formula  space group  system  theory  work function [eV]  expt.
MgSnCoF6  P312  (11-20) surface, 10.6 Å film  DFT (PBEsol)  5.0  -
B20 nickel monosilicide (001) surface  P2_13  4.5 Å thick  DFT (PBEsol)  4.8  NiSi (Pnma): work function 4.84 eV
tetragonal ordered Hf0.5Zr2.5In2 (110) surface  P4/mmm  8.8 Å thick  DFT (PBEsol)  4.0  -
orthorhombic IrGe (100) surface  Pnma  8.3 Å thick  DFT-LDA  5.1  -
monoclinic Mo6WTa2 (001) surface  C2/m  9.8 Å thick  r2SCAN+SOC  3.8  -
PtPd3Ni4  I4/mmm  (100) surface, 5.7 Å film  r2SCAN+rVV10  4.8  -
WRuNi2  I-4m2  (100) surface, 7.4 Å film  HSE03  4.6  -
ZrGa2  Cmmm  (010) surface, 19.2 Å film  DFT (r2SCAN)  4.0  -